ωB97M-V//ωB97X-D3(BJ) gives the gas-phase ion-pair formation e⁻ + BCl(OiPr) → BCl⁻ + OiPr⁺ (rearranged) + e⁻ (remark: not checked against measurements) a thermodynamic threshold (T = 0 K) of 9.79 eV.

HISS gives the O2 interstitial in melt-quenched amorphous InGaZnO4 (quench rate: 3 K/ps) (remark: a learned potential made the glass; not checked against measurements, and a related check on crystals missed) a standard deviation of the transition level ε(0/-2) over void-adjacent sites of 0.23 eV, a standard deviation of the transition level ε(0/-1) over void-adjacent sites of 0.29 eV and a standard deviation of the transition level ε(-1/-2) over void-adjacent sites of 0.25 eV.

r²SCAN on HSE06 geometries gives a complex of the oxygen vacancy and a magnesium-for-indium substitution in bixbyite In2O3 (charge +2, spin 1/2, on the In site with 6 O at a mean 2.19 Å, about C1 symmetry, nucleus: Mg with 5 O at 1.99 to 2.10 Å, part of the defect, 2.03 Å from the atom with the most spin) a CQ(²⁵Mg) of 11.9 MHz and a Voronoi spin population of the atom of -0.008 electrons.

HSE06 predicts that a substitutional cobalt dopant in Si (charge -2, spin 3/2, about Td symmetry, nucleus: Co with 4 Si at 2.31 Å, part of the defect and with the most spin) (remark: transition-metal guests' couplings missed their lab check; sensitive to the k-mesh; the orbital term is left out, and may be large) has a smallest-magnitude principal value of the ⁵⁹Co hyperfine tensor of -63.4 MHz, an intermediate-magnitude principal value of the ⁵⁹Co hyperfine tensor of -63.4 MHz, a largest-magnitude principal value of the ⁵⁹Co hyperfine tensor of -63.4 MHz and a core-polarization contribution to the isotropic hyperfine coupling of ⁵⁹Co of -176 MHz.

HSE06 on r²SCAN+rVV10 geometries gives cubic rocksalt (B1) AlN with 4.17% erbium substitution on the cation sublattice (zero pressure, one Al46Er2N48 SQS) (remark: not checked against measurements; 4f levels left out) a valence-band maximum relative to that of the wurtzite phase, aligned at the anions of 0.94 eV and a LUMO level relative to the wurtzite phase's LUMO, aligned at the anions of 0.80 eV.

ωB97X-D3(BJ) gives gaseous SiCl3(NMe2)⁺ (doublet, cation of: trichloro(dimethylamino)silane) a q_Hirshfeld(Si) of 0.42 e, a Hirshfeld atomic charge of each Cl of 0.00 e, a Hirshfeld charge on the NMe2 ligand of 0.58 e, an integrated spin density on the Si atom (Hirshfeld partitioning) of 0.03, a Hirshfeld spin on each Cl of 0.00 and a Hirshfeld spin population on the dimethylamido ligand of 0.93.

ωB97X-D3(BJ) predicts that gaseous ICl2 (name: iodine dichloride) has a harmonic wave number ν̃ of vibration 1 of 3 in order of increasing energy of 102 cm-1, a harmonic wave number ν̃ of vibration 2 of 3 in order of increasing energy of 288 cm-1 and a harmonic wave number ν̃ of vibration 3 of 3 in order of increasing energy of 331 cm-1.

B2GP-PLYP-D3(BJ)//ωB97X-D3(BJ) gives the fragmentation of an isolated NbF5(C2H4) molecule into NbF5⁻ and C2H4 upon electron attachment (remark: not checked against measurements) a thermodynamic threshold (T = 0 K) of -1.47 eV.